Computed values

Compound & Space group & Case & Functional & Remark & Result \\
\hline
F occupying the oxygen site in amorphous 10:1:1 In-Ga-Zn oxide & - & mean over sites, Fermi level at the conduction band minimum, against ½F2 and ½O2 & HISS & a learned potential made the glass; not checked against measurements; the sites that gave a value needn't be typical; some sites trap no further electrons; some of its traps are shallow in r2SCAN, and may ionise in a larger cell & ΔE$_f$ (charge -1) 0.74 eV \\
amorphous HfO$_2$ with 6.7 OH groups/nm² & - & C atom (bonded to H, O and 2 C) of intact adsorbed iPrOH, coverage 0.84 per nm² & r²SCAN on r²SCAN+rVV10 geometries & one small patch, and a learned potential made the glass & Bader charge on C in the ground state 0.47 e; Bader charge of C with the core hole (hole charge included) -0.61 e; gain in QTAIM electron population of the adsorbate due to the core hole (exaggerates the charge transfer) 0.13 \\
methylated a-SiO$_2$ slab modeling SiOCH, bearing 2.8 Si-CH$_3$ groups and 1.4 OH groups per nm² & - & reaction OH* + PhSH → SPh* + H2O (PhSH = benzenethiol), 1.45 nm² cell & HSE06-D3(BJ)//r²SCAN+rVV10 & r2SCAN+rVV10 missed its lab check on barriers; one patch of a glass that a learned potential made; the slab may have a lower form & transition-state energy relative to the adsorbed state 1.90 eV; TS energy relative to separated reactants 0.92 eV \\
MFM capacitor at V = 0 (film: Pca21 Hf$_{0.5}$Zr$_{0.5}$O$_2$ (001), both electrodes: Mo (110)) & - & 8 cation planes thick, ordered alloy, bcc Mo strained to fit the film, abrupt single-domain model, polarization counted from cubic fluorite, with 1/2 H added for each outermost cation at its top interface, polarized toward the top interface & r²SCAN+rVV10 & not checked against measurements & ΔΦ$_{Bn}$ (top interface, vs. stoichiometric interface) 0.41 eV \\
[TiO(H$_3$PO$_4$)(H$_2$O)$_4$]²⁺(aq) & - & distorted octahedral, singlet, ligand bound by 1 phosphoryl O, protonated at phosphoryl O ×3; ligand, in any protonation state: phosphate & ωB97M-V/SMD//B3LYP-D4 with no outer waters & - & partial charge on Ti from IAO population analysis 1.45 e; IAO charge on the H$_3$PO$_4$ ligand 0.21 e; average intrinsic atomic orbital (IAO) charge per coordinated water molecule 0.22 e; IAO charge q(O) of the oxo group -0.53 e; highest IAO charge on any H atom 0.458 e \\
gas-phase dissociation Me2NNH2 → CH3NNH2 + CH3 & - & parent molecule: 1,1-dimethylhydrazine & r²SCAN-D4//ωB97X-D3(BJ) & not checked against measurements & energy required to break the bond at T = 0 K 2.30 eV \\
hydrogen-passivated silicon (110) surface outside the reaction site & - & reaction AsH3(g) → AsH2* + H* (dissociative adsorption) at two bonded surface atoms (bare Si and bare Si), 1.25 nm² cell & transition-state theory on RPBE//r²SCAN+rVV10 & r2SCAN+rVV10 missed its lab check on barriers & log10 r (r in s⁻¹ per free site), from the gas phase at 1 Torr and 400 °C 0.3; log10 r (r in s⁻¹ per free site), from the gas phase at 1 Torr and 600 °C 0.9; log10 r (r in s⁻¹ per free site), from the gas phase at 1 Torr and 800 °C 1.3; log10 r (r in s⁻¹ per free site), from the gas phase at 1 Torr and 1000 °C 1.6 \\
alpha-Al2O3 & R-3c & N on O's site, charge +3, C1 symmetry, local vibrational mode: the only one & HSE06 at r²SCAN's lattice & its lab check passed, but had no case like this; the structure may be metastable in r2SCAN; may lie within the host's longitudinal optical band & harmonic wavenumber 965 cm^-1 \\
diffusion of the Si vacancy along the coincidence interface of B20 CoSi(001) with two sheets of graphene & - & matched at 4:15 surface cells, rotated by 15°, graphene strained by 0.8% and -3% & r²SCAN+rVV10 & the same calculation in r2SCAN missed its lab check; an idealized interface; the host has moments that may be an artifact; the defect probably lies lower away from the interface; not relaxed in its magnetic state; the interface was relaxed in a higher electronic state & energy change on moving the defect from bulk CoSi to the boundary (negative if energetically favourable) -0.26 eV \\
an isolated pair of neutral Co and Ta atoms & - & lowest electronic state found, head-on collision, by centre-of-mass energy & scalar-relativistic Hartree-Fock & not checked against measurements & minimum internuclear distance at a collision energy of 300 eV 0.844 Å; minimum internuclear distance at a collision energy of 1000 eV 0.640 Å; minimum internuclear distance at a collision energy of 3000 eV 0.4648 Å \\
hexagonal molybdenum(IV) telluride & - & Hf-for-Mo substitution & r²SCAN+rVV10 & this charge state isn't settled & Bader charge on Hf for defect charge state q = 0 1.64 e \\
Al- and Nb-codoped o-HfO$_2$ (Pca2₁), Al at 3.12% and Nb at 3.12% of the cation sublattice & - & stress-free, one quasi-random Hf30AlNbO64 cell, single domain, axis 1 the long one and 3 along the polarization as counted from fluorite & DFT (LDA) & not checked against measurements & elastic constant C$_{44}$ 92 GPa; elastic constant C$_{55}$ 96 GPa; elastic constant C$_{66}$ 135 GPa \\
amorphous gallium zinc oxide (Ga:Zn = 1:5 in atomic ratio) with interstitial fluorine & - & at a site where it rests at charge -1 as a fluoride ion, with F bonded to Zn at 1.95 Å, Zn at 2.08 Å, Fermi level at the conduction band minimum, against ½F2 & DD-PBE0 & a learned potential made the glass; not checked against measurements; one site in one model & ΔE$_f$ (charge -1) -4.35 eV \\
antiparallel bilayer of Bi2Se3 on InSe in AbbA CbAcB stacking & - & sites lettered from the bottom, anions in capitals, strained to a common lattice & HSE06-D3(BJ) on r²SCAN+rVV10 geometries & not checked against measurements; sensitive to the layer spacing, which this method didn't relax & energy relative to AbbA BaCbA stacking -24.50 meV per unit cell \\
bare Ru(0001) & - & reaction HfCl4 → HfCl3* + Cl* at a full inhibitor layer of bis(dimethylamino)dimethylsilane (bound by SiMe2(NMe2)2 → SiC6H17N2* + ½ H2; 1.9 per nm²), less one molecule per cell,, 1.57 nm² cell & r²SCAN+rVV10 & - & transition-state Hf–Cl distance (reacting atoms) 3.19 Å; transition-state Hf–Ru distance (reacting atoms) 2.85 Å; transition-state Cl–Ru distance (reacting atoms) 2.41 Å \\
rutile TiO2 with 2 Al for Ti and 1 O vacancy in 16 formula units & - & lowest arrangement found, (100) film at -1% biaxial strain, space group Cm, the ideal rutile cell's axes & DFT-PBEsol & the same calculation in PBEsol on the r2SCAN+rVV10 structure missed its lab check; the rutile cell can't hold a distortion that may lower it & electronic dielectric constant along a 6.22; ε$_∞$ (E ∥ b) 6.09; high-frequency dielectric constant along c 7.64 \\
TiAl3 & I4/mmm & interstitial B, under 1 bar each of B2H6 and H2, if no compound forms & RPBE on rescaled r²SCAN geometries & not checked against measurements; beyond the dilute limit, so only a formal value & log10 of the boron solubility (atoms per host atom) at 400 °C -1.7; log10 of the boron solubility (atoms per host atom) at 800 °C 1.0 \\
low-density a-InGaZnO$_4$ (ρ = 5.24 g/cm³) & - & In atom (bonded to 5 O at 2.04 to 2.20 Å), defect-free, quenched sample 7 & HSE06 on r²SCAN geometries & such values missed their lab check, which had only other elements; a learned potential made the glass; the sign means little, as η is near 1 & ¹¹⁵In nuclear quadrupole coupling constant (C_Q) -210 MHz \\
gaseous SOBr⁻ & - & triplet, anion of: bromooxosulfur & B2GP-PLYP-D3(BJ)//ωB97X-D3(BJ) & a ground state's spin is unsure & singlet–triplet splitting ΔE$_{ST}$ (singlet minus triplet, no ZPE) 0.16 eV \\
bare W(110) & - & C atom (bonded to 2 C and N, and to W of the surface) of intact adsorbed aniline, coverage 0.88 per nm² & PBEsol ΔSCF on r²SCAN+rVV10 geometries & not checked against measurements & core-level C 1s binding-energy shift (relative to C bonded to N and 2 C in gaseous aniline, after adding the adsorbate-free surface's work function) -0.56 eV \\
the reaction AlH3Cl* → AlH3* + Cl* on Mo(110) & - & - & harmonic transition-state theory on RPBE//rev-vdW-DF2 & - & log10 of the reverse reaction rate per site in s⁻¹ at unit coverages and 300 °C 5.5 \\
Al-terminated C2/m CuAl(001) with 15.8 O atoms per nm², deposited at random and annealed & - & mean of 2 samples, cut with its top layer 0.22 Å above the next (Al) layer, termination variant 1, 146 Å² surface cell, cell with β = 125° & LAK + Boltzmann transport & the same calculation in r2SCAN missed its lab check on pure metals; the bare face reconstructs in this cell & fraction of drift momentum lost in surface scattering, 1 - p (0 if specular) 0.571; resistivity increase due to surface scattering times film thickness, per surface, for thick films, averaged over the direction of current flow 13.41 μΩ cm nm; excess resistivity × film thickness per surface, thick-film limit, for current flow along [010] 9.54 μΩ cm nm; excess resistivity × film thickness per surface, thick-film limit, for current flow along [100] 17.26 μΩ cm nm \\
the gas-phase dissociation GaMe(NMe2) → GaMe + NMe2 & - & - & CCSD(T)//ωB97X-D3(BJ) & not checked against measurements & energy required to break the bond at T = 0 K 1.62 eV \\
bixbyite diindium trioxide & Ia$\bar{3}$ & vanadium-for-In substitution, on the In site with 6 O neighbours at a mean 2.19 Å, net spin 1 μB at charge +1 and 2 μB at charge 0 & DFT-r2SCAN & one charge would lose its carrier to a band; such barriers missed their lab check, and real ones can be far lower & classical barrier for electron capture at charge state +1 (configuration-coordinate diagram) 0.39 eV \\